First-principles data

DFT-r2SCAN run on orthorhombic LaNiGe₂ (001) surface (Pnma, #62), 10.5 Å thick layer finished: density of states within about 0.2 eV of the Fermi level = 0.573 states/eV per atom
DFT-PBEsol run on tetragonal MgLa₂P₂ (100) surface (P4/mbm, #127), 11.5 Å thick layer finished: density of states within about 0.2 eV of the Fermi level = 0.460 states/eV per atom
DFT-HSE06 run on Nb₄SiBi₂, slab cut parallel to the (100) plane, ca. 10 Å thick, in the ordered crystal's own setting finished: density of states within about 0.2 eV of the Fermi level = 0.536 states/eV per atom
DFT-r2SCAN run on V7Co (I4/mmm), (100) surface, 6.2 Å film finished: density of states within about 0.2 eV of the Fermi level = 1.286 states/eV per atom
DFT-HSE06 run on tetragonal Ca₂Pd₃ (P4/mbm, #127) (remark: doubtful) finished: density of states within about 0.2 eV of the Fermi level = 0.260 states/eV per atom
DFT-HSE06 run on NiAl5 (P4/mmm), (110) surface, 9.9 Å film finished: density of states within about 0.2 eV of the Fermi level = 0.337 states/eV per atom
DFT-r2SCAN run on tetragonal Ti₂Nb₂CN₃ (110) surface (P4mm, #99), 6.5 Å thick layer finished: density of states within about 0.2 eV of the Fermi level = 0.417 states/eV per atom
rev-vdW-DF2 run on LaPtGe2 (Cmcm), (001) surface, 6.6 Å film finished: density of states within about 0.2 eV of the Fermi level = 0.796 states/eV per atom
DFT (LDA) run on monoclinic TaSn₂S₄Se₂ (C2/m, #12), freestanding sheet, 1 monolayer finished: density of states within about 0.2 eV of the Fermi level = 0.209 states/eV per atom
DFT-PBEsol run on CrIr (P4/mmm), (110) surface, 9.3 Å film (remark: doubtful: the cells may be in different spin or electronic states, so their differences needn't come from the stated change) finished: density of states within about 0.2 eV of the Fermi level = 1.226 states/eV per atom
DFT-PBEsol run on hexagonal CrRh₃ (112̄0) surface (P6̄m2, #187), 5.3 Å thick layer finished: density of states within about 0.2 eV of the Fermi level = 1.601 states/eV per atom
DFT-PBEsol run on tetragonal Mg₄Rh₅Zn (110) surface (P4/mmm, #123), 4.3 Å thick layer finished: density of states within about 0.2 eV of the Fermi level = 1.478 states/eV per atom
DFT-PBEsol run on WMo2Cr (P4mm) finished: density of states within about 0.2 eV of the Fermi level = 0.606 states/eV per atom, mean Fermi velocity = 4.090 10⁵ m/s, shear modulus (Hill average) = 125.5 GPa, Young's modulus (Hill average) = 328.5 GPa, elastic constant C11 = 503.4 GPa, elastic constant C12 = 169.6 GPa
r2SCAN+SOC run on tetragonal Ti₄TaRu₅ (101) surface (P4/mmm, #123), 12.0 Å thick layer (remark: doubtful) finished: density of states within about 0.2 eV of the Fermi level = 0.538 states/eV per atom
DFT-HSE06 run on hexagonal Hf₃Co₂Au₃ (101̄0) surface (P6̄2m, #189), 12.0 Å thick layer finished: density of states within about 0.2 eV of the Fermi level = 0.402 states/eV per atom
optB88-vdW run on Ba3Mg4La (P4/mmm), (110) surface, 14.6 Å film finished: density of states within about 0.2 eV of the Fermi level = 1.029 states/eV per atom
rMS-RPBEl run on monoclinic Ti₂TaMo₆ (010) surface (C2/m, #12), 6.6 Å thick layer finished: density of states within about 0.2 eV of the Fermi level = 1.131 states/eV per atom
DFT-PBEsol run on monoclinic Sc₆PAs₅ (010) surface (C2/m, #12), 11.4 Å thick layer finished: density of states within about 0.2 eV of the Fermi level = 0.267 states/eV per atom
OFR2 run on tetragonal Hf₂MoSi₂ (P4/mbm, #127) finished: density of states within about 0.2 eV of the Fermi level = 0.316 states/eV per atom
DFT-PBEsol run on hexagonal MoRu₂Co (112̄0) surface (P6̄m2, #187), 5.4 Å thick layer finished: density of states within about 0.2 eV of the Fermi level = 1.241 states/eV per atom, spin polarisation near the Fermi level = -10.14 %, largest spin moment on one atom = 1.706 μB
DFT (LDA) run on WNiSi, slab cut parallel to the (001) plane, thickness ≈ 10 Å, indices referred to the ordered cell, Co substituted for the outermost W finished: density of states within about 0.2 eV of the Fermi level = 0.896 states/eV per atom, largest spin moment on one atom = 0.004 μB
DFT-PBEsol run on ZrNiGe (P63mc), (11-20) surface, 8.1 Å film finished: density of states within about 0.2 eV of the Fermi level = 0.634 states/eV per atom
HSE12s run on orthorhombic Fe₃B (010) surface (Pnma, #62), 9.8 Å thick layer finished: density of states within about 0.2 eV of the Fermi level = 0.214 states/eV per atom, spin polarisation near the Fermi level = 18.09 %, largest spin moment on one atom = 3.165 μB
r2SCAN+D3(BJ) run on Pd5SnSe2 (I4/mmm), sheet, 2 layers finished: density of states within about 0.2 eV of the Fermi level = 0.448 states/eV per atom